Computed values

r²SCAN run on the Si-terminated fluorite CoSi2(111) / Si-terminated fluorite NiSi2(111) junction, listed from the bottom up, strained by up to 0.7%, close-packed rows parallel (remark: an idealized interface) finished: net Bader charge per unit area of the lower CoSi2 = -0.2 e/nm², net Bader charge per area of the upper NiSi2 = 0.2 e/nm²
r²SCAN run on Si-terminated fluorite CoSi2(111) / 4 atomic planes of bcc Mo(110) / Si-terminated fluorite CoSi2(111) junction, stack listed bottom to top, 8:15:8 surface unit cells, maximum strain 3%, twist between close-packed rows of successive crystals 5° then 5°, leads aligned (remark: an idealized interface) finished: net Bader charge per unit area of the lower CoSi2 = -2.2 e/nm², net Bader charge of the Mo normalized to interface area = 4.5 e/nm², net Bader charge per area of the upper CoSi2 = -2.2 e/nm²